When the gas-phase reaction GaMe2(NEt2) → GaMe2 + NEt2 is calculated with PBE0-D3(BJ), the Ga-N bond distance to the departing ligand in the reactant complex is 1.825 angstrom, the Wiberg-Mayer bond order to the leaving group (total) is 1.01, the relaxed stretching force constant of the bond being broken is 347 N/m, the Bader charge of the leaving ligand in the reactant is -0.55 e and the vertical electronic dissociation energy (unrelaxed fragments) is 348 kJ mol⁻¹.
When the gas-phase reaction Ga(iPr-fmd) → Ga + iPr-fmd (iPr-fmd: N,N'-diisopropylformamidinato) is calculated with PBE0-D3(BJ), the Ga-N bond distance to the departing ligand in the reactant complex is 2.153 angstrom, the Wiberg-Mayer bond order to the leaving group (total) is 1.04, the Bader charge of the leaving ligand in the reactant is -0.65 e and the vertical electronic dissociation energy (unrelaxed fragments) is 370 kJ mol⁻¹.